Simulation summary

Compound	Symmetry	Method	Result
La6GaSn	P4/mmm, tetragonal	r2SCAN	La 5d orbital occupancy per atom 2.3; occupied La 5d band center relative to the Fermi level -1.16 eV; La 4f orbital occupancy per atom 0.1; occupied La 4f band center relative to the Fermi level -0.84 eV; Ga 4s orbital occupancy per atom 1.2; occupied Ga 4s band center relative to the Fermi level -5.63 eV
K2SnSi6O15	P-1	r2SCAN	Si 3p orbital occupancy per atom 0.9; Si 3p-band center vs. VBM (occupied states) -4.67 eV; O 2p orbital occupancy per atom 5.2; O 2p-band center vs. VBM (occupied states) -2.73 eV
YCo4Al	F-43m, cubic	r2SCAN	Y 4d orbital occupancy per atom 2.6; occupied Y 4d band center relative to the Fermi level -2.87 eV; Co 3d orbital occupancy per atom 7.8; occupied Co 3d band center relative to the Fermi level -2.65 eV; Al 3p orbital occupancy per atom 2.5; occupied Al 3p band center relative to the Fermi level -3.28 eV
Sr2AuO3	Immm, orthorhombic	r2SCAN	Au 5d orbital occupancy per atom 9.2; occupied Au 5d band center relative to the Fermi level -5.22 eV; O 2p orbital occupancy per atom 5.2; occupied O 2p band center relative to the Fermi level -4.11 eV
MgAg5	Amm2, orthorhombic	r2SCAN	Ag 4d orbital occupancy per atom 9.9; occupied Ag 4d band center relative to the Fermi level -4.89 eV
Ca2LaNi8Pt	R-3m, rhombohedral	r2SCAN	La 5d orbital occupancy per atom 2.6; occupied La 5d band center relative to the Fermi level -2.93 eV; La 4f orbital occupancy per atom 0.3; occupied La 4f band center relative to the Fermi level -1.89 eV; Ni 3d orbital occupancy per atom 8.9; occupied Ni 3d band center relative to the Fermi level -1.79 eV
RbNaAs2O6	C2/c	r2SCAN	Rb 4p orbital occupancy per atom 6.0; Rb 4p-band center vs. VBM (occupied states) -7.75 eV; As 4s orbital occupancy per atom 0.5; As 4s-band center vs. VBM (occupied states) -8.24 eV; As 4p orbital occupancy per atom 1.3; As 4p-band center vs. VBM (occupied states) -4.38 eV
La2Ir3PtAl4	P-4m2, tetragonal	r2SCAN	La 5d orbital occupancy per atom 2.1; occupied La 5d band center relative to the Fermi level -2.97 eV; La 4f orbital occupancy per atom 0.2; occupied La 4f band center relative to the Fermi level -2.19 eV; Ir 5d orbital occupancy per atom 8.2; occupied Ir 5d band center relative to the Fermi level -2.84 eV
GaCr3S6	P3m1, trigonal	r2SCAN	Ga 4s orbital occupancy per atom 1.0; occupied Ga 4s band center relative to the Fermi level -8.89 eV; Ga 4p orbital occupancy per atom 1.6; Cr 3d orbital occupancy per atom 4.7; occupied Cr 3d band center relative to the Fermi level -2.60 eV; S 3p orbital occupancy per atom 4.6
Sc3Pt3CuGe2	P-62m, hexagonal	r2SCAN	Sc 3d orbital occupancy per atom 1.8; occupied Sc 3d band center relative to the Fermi level -2.43 eV; Pt 5d orbital occupancy per atom 9.0; occupied Pt 5d band center relative to the Fermi level -3.89 eV; Cu 3d orbital occupancy per atom 9.7; occupied Cu 3d band center relative to the Fermi level -3.16 eV
MgNi2Fe3Sb(PO4)6	P1, triclinic	r2SCAN+U	Sb 5p orbital occupancy per atom 1.1; Sb 5p-band center vs. VBM (occupied states) -9.17 eV; P 3p orbital occupancy per atom 1.0; P 3p-band center vs. VBM (occupied states) -7.18 eV; O 2p orbital occupancy per atom 5.1; O 2p-band center vs. VBM (occupied states) -5.04 eV
Cs6PbBr8	R-3, rhombohedral	r2SCAN+rVV10	Cs 5p orbital occupancy per atom 6.0; Cs 5p-band center vs. VBM (occupied states) -6.82 eV; Pb 6s orbital occupancy per atom 2.0; Pb 6s-band center vs. VBM (occupied states) -6.09 eV; Pb 6p orbital occupancy per atom 1.4; Br 4p orbital occupancy per atom 5.7
CoRh5Ir2	I4/mmm	r2SCAN	Co 3d orbital occupancy per atom 7.6; occupied Co 3d band center relative to the Fermi level -2.78 eV; Rh 4d orbital occupancy per atom 8.2; occupied Rh 4d band center relative to the Fermi level -3.13 eV; Ir 5d orbital occupancy per atom 7.8; occupied Ir 5d band center relative to the Fermi level -3.80 eV
Mg4Pd3As	R-3m	r2SCAN	Pd 4d orbital occupancy per atom 9.7; occupied Pd 4d band center relative to the Fermi level -3.15 eV; As 4s orbital occupancy per atom 1.9; occupied As 4s band center relative to the Fermi level -11.35 eV; As 4p orbital occupancy per atom 4.5; occupied As 4p band center relative to the Fermi level -3.75 eV
C11H12O5N2	P1	r2SCAN+rVV10	N 2p orbital occupancy per atom 2.8; N 2p-band center vs. VBM (occupied states) -6.32 eV
La6As3Se2S	C2/m, monoclinic	r2SCAN+rVV10	La 5d orbital occupancy per atom 2.0; La 4f orbital occupancy per atom 0.2; occupied La 4f band center relative to the Fermi level -2.36 eV; As 4s orbital occupancy per atom 1.5; occupied As 4s band center relative to the Fermi level -10.56 eV; As 4p orbital occupancy per atom 3.7
Tl2GeI2Cl2	I4/mmm, tetragonal	r2SCAN+rVV10	Tl 6s orbital occupancy per atom 2.0; Tl 6s-band center vs. VBM (occupied states) -4.98 eV; Tl 6p orbital occupancy per atom 0.8; Ge 4s orbital occupancy per atom 1.9; Ge 4s-band center vs. VBM (occupied states) -6.91 eV; Ge 4p orbital occupancy per atom 1.7
ScMoGe	P4/nmm	r2SCAN	Ge 4p orbital occupancy per atom 3.1; occupied Ge 4p band center relative to the Fermi level -3.10 eV
NaTl2AcBr6	P2_1/c, monoclinic	r2SCAN+rVV10	Tl 6s orbital occupancy per atom 1.9; Tl 6s-band center vs. VBM (occupied states) -3.19 eV; Tl 6p orbital occupancy per atom 0.8; Ac 6d orbital occupancy per atom 1.6; Ac 5f orbital occupancy per atom 0.4; Ac 5f-band center vs. VBM (occupied states) -1.32 eV
K2Na2Sn3S8	C2/c, monoclinic	r2SCAN+rVV10	K 3p orbital occupancy per atom 6.0; K 3p-band center vs. VBM (occupied states) -12.40 eV; Sn 5s orbital occupancy per atom 1.2; Sn 5s-band center vs. VBM (occupied states) -7.65 eV; Sn 5p orbital occupancy per atom 2.0; S 3p orbital occupancy per atom 4.8
NdZnSbO	P4/nmm	r2SCAN	Nd 5d orbital occupancy per atom 1.4; Nd 5d-band center vs. VBM (occupied states) -4.60 eV; Zn 3d orbital occupancy per atom 10; Zn 3d-band center vs. VBM (occupied states) -7.83 eV; Sb 5s orbital occupancy per atom 1.7; Sb 5s-band center vs. VBM (occupied states) -9.59 eV
NaBi(CO3)2	C2/c, monoclinic	r2SCAN	O 2p orbital occupancy per atom 4.8; O 2p-band center vs. VBM (occupied states) -3.25 eV
C12H16ClN5O2S	P-1, triclinic	r2SCAN+rVV10	N 2p orbital occupancy per atom 3.3; N 2p-band center vs. VBM (occupied states) -5.65 eV; S 3p orbital occupancy per atom 2.7; S 3p-band center vs. VBM (occupied states) -4.54 eV; Cl 3p orbital occupancy per atom 5.7; Cl 3p-band center vs. VBM (occupied states) -1.33 eV
ZnGeTeO6	P312, trigonal	r2SCAN	Te 5s orbital occupancy per atom 0.7; Te 5s-band center vs. VBM (occupied states) -9.56 eV; Te 5p orbital occupancy per atom 1.2; Te 5p-band center vs. VBM (occupied states) -5.26 eV; O 2p orbital occupancy per atom 5.0; O 2p-band center vs. VBM (occupied states) -2.55 eV
HoSCl	Pmmn	r2SCAN+rVV10	Ho 5d orbital occupancy per atom 1.7; S 3p orbital occupancy per atom 4.7; S 3p-band center vs. VBM (occupied states) -1.49 eV; Cl 3p orbital occupancy per atom 5.4; Cl 3p-band center vs. VBM (occupied states) -2.56 eV
Y2Au4Zn3	Cmce, orthorhombic	r2SCAN	Y 4d orbital occupancy per atom 2.3; occupied Y 4d band center relative to the Fermi level -2.68 eV; Au 5d orbital occupancy per atom 9.7; occupied Au 5d band center relative to the Fermi level -5.05 eV; Zn 3d orbital occupancy per atom 10; occupied Zn 3d band center relative to the Fermi level -7.59 eV
TiV3O8	Cc, monoclinic	r2SCAN+U	Ti 3d orbital occupancy per atom 1.9; Ti 3d-band center vs. VBM (occupied states) -4.82 eV; V 3d orbital occupancy per atom 2.9; V 3d-band center vs. VBM (occupied states) -4.11 eV; O 2p orbital occupancy per atom 4.9; O 2p-band center vs. VBM (occupied states) -4.44 eV
C13H8CuF3N2Se	C2/m, monoclinic	r2SCAN+rVV10	C 2p orbital occupancy per atom 2.4; C 2p-band center vs. VBM (occupied states) -6.47 eV; Se 4p orbital occupancy per atom 4.5; Se 4p-band center vs. VBM (occupied states) -3.11 eV; F 2p orbital occupancy per atom 4.9; F 2p-band center vs. VBM (occupied states) -7.71 eV
Cs(O2)4	C2/m, monoclinic	r2SCAN	Cs 5p orbital occupancy per atom 6.0; occupied Cs 5p band center relative to the Fermi level -8.57 eV; O 2p orbital occupancy per atom 3.9; occupied O 2p band center relative to the Fermi level -6.39 eV
TlCoTiS3	P21/m	r2SCAN	Tl 6s orbital occupancy per atom 1.8; Tl 6s-band center vs. VBM (occupied states) -5.19 eV; Tl 6p orbital occupancy per atom 0.9; Co 3d orbital occupancy per atom 7.6; Co 3d-band center vs. VBM (occupied states) -2.50 eV; Ti 3d orbital occupancy per atom 2.7
Rb2VSe2S	C2/m, monoclinic	r2SCAN+rVV10	Rb 4p orbital occupancy per atom 6.0; Rb 4p-band center vs. VBM (occupied states) -11.08 eV; V 3d orbital occupancy per atom 3.8; V 3d-band center vs. VBM (occupied states) -2.39 eV; Se 4p orbital occupancy per atom 4.9; Se 4p-band center vs. VBM (occupied states) -2.14 eV
LaVNiP2	I-4m2, tetragonal	r2SCAN	La 5d orbital occupancy per atom 2.1; La 4f orbital occupancy per atom 0.2; occupied La 4f band center relative to the Fermi level -1.92 eV; V 3d orbital occupancy per atom 4.0; occupied V 3d band center relative to the Fermi level -2.15 eV; Ni 3d orbital occupancy per atom 8.9